Task: estimate the r²SCAN+rVV10 result for Sr-doped m-Hf₀.₅Zr₀.₅O₂ (P21/c), 3.12 cat% Sr, with 1.56% compensating O vacancies (+2% biaxial strain relative to the polar phase's (001) plane, lowest-energy orientation for this phase, one Zr₁₆Hf₁₅SrO₆₃ SQS cell) (remark: not checked against measurements).
Answer: shortest edge length of the pseudo-cubic unit cell 5.147 Å, pseudocubic lattice parameter bpc, with apc ≤ bpc ≤ cpc 5.150 Å and longest pseudocubic lattice parameter 5.367 Å

Task: estimate the HSE06 ΔSCF on r²SCAN+rVV10 geometries result for a Cl atom (bonded to Ge of the surface; one of 2 alike) of reacted Cl2 (split into 2 × Cl (on Ge)) on bare Ge(100) p(2×2) surface with tilted dimers (θ = 0.78 nm⁻²) (remark: not checked against measurements; other products may be lower).
Answer: ΔBE(Cl 2p3/2) vs. Cl bonded to Cl in Cl₂(g) -4.87 eV

Q: What does binary-encounter-Bethe (BEB) theory on Hartree-Fock orbitals with an ωB97M-V threshold give for gaseous Fe(CO)(NO) (name: carbonyl(nitrosyl)iron) (remark: not checked against measurements; its ionization threshold is unsure; Hartree-Fock's electronic state may differ from DFT's; spin-contaminated)?
A: The electron-impact total ionization cross section (TICS) at 50 eV is 7.17 Å², the electron-impact total ionization cross section (TICS) at 70 eV is 8.06 Å², the electron-impact total ionization cross section (TICS) at 100 eV is 8.36 Å², the electron-impact total ionization cross section (TICS) at 200 eV is 7.40 Å², the electron-impact total ionization cross section (TICS) at 500 eV is 4.81 Å² and the electron-impact total ionization cross section (TICS) at 1000 eV is 3.06 Å².

Task: estimate the transition-state theory on r²SCAN+rVV10 result for the reaction Hf(NMe2)4 → C8H23HfN4* + H* (by C-H scission; Hf(NMe2)4 = tetrakis(dimethylamido)hafnium) at a full inhibitor layer of acetylacetone (enol) (bound by Hacac → C5H7O2* + ½ H2; 2.7 per nm²) on clean W(110) (1.48 nm² periodic slab, gas held at 10 Pa) (remark: not checked against measurements; an unconfirmed saddle; with estimated vibrations).
Answer: Arrhenius activation energy at 250 °C, relative to the adsorbed state 1.58 eV, log10 of the forward prefactor in s⁻¹ at 250 °C, with the adsorbed state as the initial state 8.5, log10 of the rate constant from the adsorbed state in s⁻¹ at 250 °C -6.7 and log10 of the reaction probability per surface collision at 250 °C -19.3

Q: What does PBEsol + Boltzmann transport with a constant mean free path give for orthorhombic YPb₂ (#63) (r²SCAN geometry, c < a < b setting) (remark: the same calculation in r2SCAN missed its lab check)?
A: The apparent carrier density 1/(e·abs(⟨RH⟩)) at 295 K is 15.5 ×10²² cm⁻³ and the carrier Hall mobility normalised to a mean free path of 1 nm at 295 K is 0.265 cm²/(V s).

Q: What does ωB97M-V//ωB97X-D3(BJ) give for the gas-phase dissociative electron attachment e⁻ + Ni(MeCp)(OH) → Ni(OH)⁻ + MeCp (remark: not checked against measurements; a ground state's spin is unsure)?
A: The 0 K thermochemical limit for the reaction is 2.39 eV.

Task: estimate the LDA result for wz-GaN with a cation-site Lu concentration of 33.3% ((0001) film, in-plane biaxial strain -2%, a single quasi-random Ga₃₂Lu₁₆N₄₈ configuration) (remark: not checked against measurements).
Answer: kt² 4.5 %

Q: What does rev-vdW-DF2 give for Te-substitutional B in freestanding ML 2H-MoTe₂ (remark: a lower bound, as the guest's own compounds aren't counted; not checked against measurements)?
A: The formation enthalpy of the neutral defect, ΔHf(q = 0), Mo-rich, B chemical potential set by α-B is 2.15 eV and the formation enthalpy of the neutral defect, ΔHf(q = 0), Te-rich, B chemical potential set by α-B is 2.42 eV.

Q: What does PBEsol + Boltzmann transport give for epsilon1-Cu₃Ge (#59) (axes labelled so that a is shorter than b) (remark: the same calculation in r2SCAN missed its lab check)?
A: The electron mean free path λ along a at 295 K, from the ρλ product and the phonon-limited resistivity is 14.1 nm, the electron mean free path λ along b at 295 K, from the ρλ product and the phonon-limited resistivity is 12.4 nm, the EMFP at 295 K, ∥ c (ρλ product / phonon-limited resistivity) is 12.2 nm, the current-weighted electron mean free path along the a axis at 295 K is 14.6 nm, the b-axis electron mean free path at 295 K (current-weighted average) is 12.9 nm and the current-weighted electron mean free path along the c axis at 295 K is 12.8 nm.

Task: estimate the harmonic transition-state theory on RPBE//rev-vdW-DF2 result for the elementary step cyclo[C(CHCH₂)CHCHCHCH]* + O* -> cyclo[C(CHCH)CHCHCHCH]* + OH* on the Ir(211) surface.
Answer: 200 °C forward rate constant per site at unit coverages, log10(k/s⁻¹) -5.2, 300 °C forward rate constant per site at unit coverages, log10(k/s⁻¹) -2.1, 400 °C forward rate constant per site at unit coverages, log10(k/s⁻¹) 0.1 and log10 of the reverse rate constant in s⁻¹ at 300 °C, per site at unit coverages 2.9

Task: estimate the optB88-vdW//rev-vdW-DF2 result for CH₃CH₂C on the mixed nitrogen/titanium-terminated TiN (100) surface (remark: the same calculation in rev-vdW-DF2 missed its lab check).
Answer: energy of formation from CH₄(g) and H₂(g) 3.40 eV

Q: What does PBEsol give for the tetragonal (P42/nmc) phase of Hf₀.₅Zr₀.₅O₂ doped with Mg on 3.12% of cation sites, with 1.56% of the O sites vacant for charge compensation (-2% biaxial strain relative to the polar phase's (111) plane, lowest-energy orientation for this phase, one Zr₁₆Hf₁₅MgO₆₃ SQS cell) (remark: the same calculation in r2SCAN+rVV10 missed its lab check; the tetragonal cell is distorted, and is tetragonal only on average)?
A: The one third of the trace of the static dielectric tensor at fixed strain is 32.1, the static εzz at fixed strain, z along the film normal and the fourfold axis at about 55° to z is 32.1, the lowest principal static dielectric constant at constant strain is 19.3, the intermediate principal static dielectric constant (strain-clamped) is 37.0 and the largest principal static εr at constant strain is 40.0.

Task: estimate the a collision-limit estimate on ωB97M-V//PBE0-D3(BJ) result for the gas-phase reaction Si(OMe)3(acac) → Si(OMe)3 + acac (acac: acetylacetonato) (remark: not checked against measurements).
Answer: upper bound on log10(k∞/s⁻¹) at 200 °C -26.6, upper bound on log10(k∞/s⁻¹) at 300 °C -18.2 and upper bound on log10(k∞/s⁻¹) at 400 °C -12.3

Q: What does r²SCAN+rVV10 give for graphene-supported Ta_6 cluster (most stable flat-lying geometry)?
A: The shortest intracluster Ta–Ta distance is 2.50 Å, the nearest-neighbor distance to a surface C atom is 2.24 Å, the Bader charge transfer from the cluster to the support (positive when the cluster loses electrons) is 3.02 e, the sum of the Hirshfeld spin moments of the cluster atoms is 1.8 Bohr magnetons and the adhesion energy relative to the free cluster frozen in its supported geometry (positive = bound) is 6.33 eV.

Q: What does harmonic transition-state theory on optB88-vdW//rev-vdW-DF2 give for CHNH₂* → CHNH* + H* on Al/Rh-terminated RhAl(110) (remark: the same calculation in rev-vdW-DF2 missed its lab check on barriers)?
A: The log10 of the forward rate coefficient in s⁻¹ at 200 °C is 6.2, the log10 of the forward rate coefficient in s⁻¹ at 300 °C is 7.4, the log10 of the forward rate coefficient in s⁻¹ at 400 °C is 8.2 and the log10 of the reverse rate constant in s⁻¹ at 300 °C, per site at unit coverages is 3.8.

Q: What does PBEsol (partly with r²SCAN force constants) + T-matrix and Boltzmann transport give for Rh on Si's site in 3C-SiC (F-43m) (charge +1, no free-carrier scattering, 1e20 defects/cm³) (remark: the same calculation in r2SCAN missed its lab check on dopants that give free carriers; may not be converged in the phonon mesh; from a small supercell, whose images affect the defect strongly)?
A: The lattice thermal conductivity at 300 K with defect scattering from the mass difference only is 206 W m⁻¹ K⁻¹.

Q: What does ωB97M-V/SMD//B3LYP-D4 give for the second transition state in the aqueous cleavage of the Si-Si bond of Si(SiH3)(OH)2-SiH3 (a cluster model of silicon) by HF2⁻ with NH4⁺ (3 further explicit waters, etchant at 1 mol/L, its parts already together, associative path; at this point: Si-Si breaks and H transfer)?
A: The WBI(Si–Si_leaving) is 0.09, the IAO charge on the central Si atom is 1.55 e and the IAO charge q(Si) of the leaving atom is -0.29 e.

Q: What does HISS give for nitrogen incorporated in place of oxygen in the amorphous InGaZnO₄ network (on the site of the oxygen atom that had bonds of 1.89, 1.95 and 2.12 Å to Ga, Zn and In, EF at the bottom of the conduction band, with respect to ½N₂ and ½O₂) (remark: a learned potential made the glass; not checked against measurements, and a related check on crystals missed; one site in one model; includes a lasting rearrangement of the glass)?
A: The formation energy at charge +1 is 6.33 eV.

Task: estimate the r²SCAN+rVV10 result for one Xe atom in amorphous SiCN:H dielectric whose H atomic fraction is 39% (represented by Si₃₆N₂₂C₂₈H₅₄) (most stable location in one simulation box, center-to-nearest-atom distance in undisturbed glass: 2.79 Å, shortest contact: Xe···H 2.84 Å) (remark: not checked against measurements; the glass is a bond-switching model).
Answer: incorporation energy relative to the isolated gas species (negative if bound) -0.35 eV and vibrational zero-point contribution to the solution energy E_sol 0.01 eV

Q: What does r2SCAN give for an In atom (bonded to 6 O; 3.86 Å from the defect) at an O vacancy holding one H (charge +1; as H on metal; the missing O was bonded to 2 In and 2 Zn; nearest metals Zn at 1.8 Å, Zn at 2.3 Å, In at 2.5 Å, In at 2.6 Å and Zn at 2.8 Å) in indium zinc oxide (amorphous, 1 In per 3 Zn) (remark: such values missed their lab check, which had only other elements; a learned potential made the glass)?
A: The ¹¹⁵In NQCC (C_Q) is 81 MHz and the asymmetry parameter of the nuclear quadrupole interaction is 0.77.

Task: estimate the HSE06 (relaxed in HSE06) result for a-In-Ga-Zn-O (In:Ga:Zn = 1:1:2) containing an H_i defect (realization no. 7 of the 162-atom cell, electron chemical potential at the CBM, atomic reference ½H₂) (remark: a learned potential made the glass; not checked against measurements; includes a lasting rearrangement of the glass).
Answer: energy of formation at the most favourable site as a hydroxyl group with two neighbouring trapped electrons (charge -1) 0.03 eV

Q: What does PBEsol give for Ru self-diffusion along the (20-21)[1-210] STGB in hcp Ru (remark: the same calculation in r2SCAN missed its lab check; may depend on the cell's width)?
A: The change in diffusion activation energy from bulk to boundary (direction of lowest activation energy) is -2.40 eV.

Task: estimate the HSE06 on r²SCAN geometries result for an O atom (of a hydroxyl; neighbours Zn at 2.08 Å (which has 4 O), In at 2.18 Å (5 O), In at 2.35 Å (6 O); H at 0.985 Å; 0.99 Å from the defect) at interstitial H (charge +1; as a hydroxyl; nearest metals In at 2.5 Å, In at 2.7 Å, Zn at 2.7 Å, In at 2.9 Å and In at 3.1 Å) in In-Ga-Zn oxide (amorphous, 10:1:1 metal atomic ratio) (remark: such values missed their lab check; a learned potential made the glass).
Answer: ¹⁷O NMR quadrupolar coupling parameter C_Q -5.22 MHz and asymmetry parameter of the nuclear quadrupole interaction 0.56

Q: What does r²SCAN+rVV10//rev-vdW-DF2 give for the reaction CHC(O)CHC(C)O* + O* → CC(O)CHC(C)O* + OH* on Rh(211) (remark: the same calculation in rev-vdW-DF2 missed its lab check; the slab's lower magnetic state isn't used)?
A: The activation energy Ea (reference: reactants adsorbed separately) is 1.25 eV.